{"compound": "Σ = 13 (320)[001] symmetrical tilt grain boundary decorated with nitrogen in face-centred cubic Cu", "system": "interstitial, 4.34 solute atoms per nm²", "method": "r2SCAN + Landauer transport", "remark": "this method missed its lab check on pure metals' clean boundaries; may not be converged", "solute-induced increase in specific grain boundary resistance [fΩ m²]": 0.634, "RA product [fΩ m²]": 0.751, "mean electron reflection probability [%]": 46.7, "area-normalised Landauer conductance, G/A [×10¹⁵ S/m²]": 0.6221}
{"compound": "F at the Σ13(431)[-111] symmetric tilt GB in bcc Mo", "system": "interstitial, 3.95 solute atoms per nm²", "method": "r2SCAN + Landauer transport", "remark": "this method missed its lab check on pure metals' clean boundaries; may not be converged", "solute-induced increase in specific grain boundary resistance [fΩ m²]": 0.303, "RA product [fΩ m²]": 1.11, "mean electron reflection probability [%]": 56.8, "area-normalised Landauer conductance, G/A [×10¹⁵ S/m²]": 0.5105}